Simulation summary

At the r2SCAN+rVV10 shifted to the HSE06 gap level, La6RhBr10 (space group P-1, no. 2) shows a calculated onset above band gap of 0.10 eV, an onset of direct absorption at 10 per μm of 1.09 eV, a direct absorption at 589 nm of 10 per μm and an efficiency of an ideal solar cell 0.5 μm thick by direct absorption of 12.4 %.